Calculated properties

HCOOH/W(110)
functional: r2SCAN+rVV10//rev-vdW-DF2
remark: the same calculation in rev-vdW-DF2 missed its lab check
chemisorption or physisorption energy (negative if bound): -2.12 eV
formation energy E$_f$ with respect to gaseous H$_2$O, CH$_4$ and H$_2$: 0.14 eV